Within DFT (r2SCAN), SrCaSi4 (P-3m1) is found to have an optical absorption per unit volume of a small spherical particle in water between 400 and 700 nm of 9.3 μm²/μm³ and an optical absorption per unit volume of a small spherical particle in water between 700 and 1350 nm of 3.0 μm²/μm³.
Tl3InNp2S6 (C2/m) was studied in r2SCAN+rVV10, where its net spin moment equals 0.7 μB/atom.